{"formula": "Sn₄SbAs₂", "sg": "P1", "xc": "HSE12s", "calculated E_gap [eV]": 0.00}
{"formula": "V₃C", "sg": "Pmmn", "xc": "PET-OMAD-S (machine-learned potential)", "volume per atom [A^3/atom]": 11.3}